First-principles data

Crystal, Space group, System, Functional, Remark, Result
Mg2ZrO4, C2/m, -, GGA-PBEsol, -, Debye characteristic temperature from elastic data 563.5 K
calcium zinc oxysulfide, "P6₃mc, #186", -, r²SCAN, -, formation enthalpy -2.11 eV atom⁻¹
TiZrGe, I4/mmm, -, PBEsol+DMFT, -, largest lasting magnetic moment of any d shell in the paramagnetic regime 0.183 μ_B; largest instantaneous d-shell moment m_inst 1.634 μ_B; quasiparticle mass enhancement 1.147
MgHgS2, C2/m, -, r²SCAN, -, mean atomic volume 24.1 Å³ per atom
AuCu₂Zn, "I4̄m2, #119", -, TM, -, formation enthalpy -0.12 eV atom⁻¹
half-Heusler TiPtGe, "F4̄3m, #216", uniaxial strain ∥ [110]: +1.5%, WC, -, theoretical Eg (direct) 1.737 eV
Ag₅In, "R32, #155", -, HSE, -, lowest zone-center optical phonon frequency (negative if imaginary) 67.06 1/cm
Ta₂MoNi, "P4/mmm, #123", -, vdW-DF-cx, -, N(E) within ~0.2 eV of EF 0.929 states/eV per atom; mean Fermi speed 3.309 10⁵ m/s
RbVOCl4, C2, -, SOGGA, -, formation enthalpy -1.61 eV atom⁻¹
VF₂Cl₂, "P2/c, #13", at 6 GPa, HISS, -, net spin moment 0.20 μB/atom
Cs₂K₂ZnBi₂, "R3̄m, #166", -, SevenNet-0 (machine-learned potential), without LO-TO splitting, highest Γ-point phonon frequency 215 1/cm
Ga₃AlBi₃N, "Pmm2, #25", -, GGA-PBEsol, -, N(E) within ~0.2 eV of EF 0.324 states/eV per atom
BaCaCu₂Zn₂, "P3̄m1, #164", -, HSE, without LO-TO splitting, highest Γ-point phonon frequency 193 1/cm
AgGaSe₂O₈, "C2/m, #12", -, r2SCAN0, -, theoretical Eg (direct) 4.472 eV
In₂GaAlSe₄, "C2, #5", -, LDA, -, orientationally averaged effective hole mass (harmonic average) 0.529 m_0
mercuric selenide, "Cmc2₁, #36", -, PET-OMat-S+D3(BJ) (machine-learned potential), -, max. Γ phonon freq. (computed cell) 174.7 1/cm
orthorhombic calcium metagermanate perovskite, -, "-2.25% (100) biaxial strain, out-of-plane dimension fixed", GW (G₀W₀@HSE06), -, theoretical energy gap 5.67 eV
Sn₅PbC₄Ge₂, "P1, #1", -, HSE, -, formation enthalpy 0.79 eV atom⁻¹
NbRuCuAl, "F4̄3m, #216", -, LDA, -, theoretical energy gap 0.00 eV
TaNb₃W₂Zn₂, "I4mm, #107", -, GGA-PBEsol, -, mean atomic volume 16.1 Å³ per atom
MnRh2Al3, P4/mmm, -, HSE, -, mean atomic volume 13.7 Å³ per atom
Ti4Ta3VMn2, Amm2, -, GGA-PBEsol, -, bulk modulus B0 173 GPa
AlGa₃O₆, "Pc, #7", -, r²SCAN, -, total (electronic + ionic) dielectric constant 15.0
Sn₂Zn₃Te₅, "I4̄m2, #119", -, r2SCAN+D3(BJ), -, theoretical Eg (direct) 0.851 eV
W₃Ta, "Pmm2, #25", -, SevenNet-0 (machine-learned potential), -, "VRH shear modulus G 75.55 GPa; Young's modulus (Voigt–Reuss–Hill average) 208.8 GPa; polycrystalline Poisson's ratio ν (Hill average) 0.382; polycrystalline P-wave velocity 4.669 km s⁻¹; speed of sound (shear waves, polycrystal) 2.043 km s⁻¹; Debye characteristic temperature from elastic data 268.2 K"
Sn₃NO₄F₃, "R3, #146", -, r²SCAN, -, total (electronic + ionic) dielectric constant 13.5
TiSi₂O₆, "C2, #5", -, LDA, -, mean atomic volume 13.7 Å³ per atom
CaBiO₃, "R3, #146", at 15 GPa, r²SCAN, -, mean atomic volume 13.0 Å³ per atom
Pb₆Se₃TeS₂, "C2/m, #12", -, HLE16, -, theoretical Eg (direct) 1.275 eV
FeCoNi₄, "Pmm2, #25", -, optB88-vdW, -, N(E) within ~0.4 eV of EF 1.134 states/eV per atom; spin polarisation in the vicinity of the Fermi level -57.90 %; largest on-site spin moment 2.600 μ_B
YSc2InN4, P4mm, +0.75% biaxial strain in the (001) plane, PBEsol on HSE06 bands + spin-orbit coupling, doubtful, "isotropic average of the electron mobility at T = 300 K 198.9 cm²/(V s); average electron mobility in the strained plane at 300 K 298.1 cm²/(V s); μe,⊥(300 K) along the strain-plane normal 0.479 cm²/(V s); hole drift mobility perpendicular to the plane of strain (T = 300 K) 18.48 cm²/(V s)"
InGa2PSb2, P3m1, at 2 GPa, r²SCAN, -, lattice parameter a 4.224 Å; lattice parameter c 10.48 Å; ρ 5.423 g/cm³; mean NN distance 2.524 Å; shortest Sb–neighbor distance in the first coordination shell 2.606 Å; largest Sb–ligand distance in the first coordination shell 2.773 Å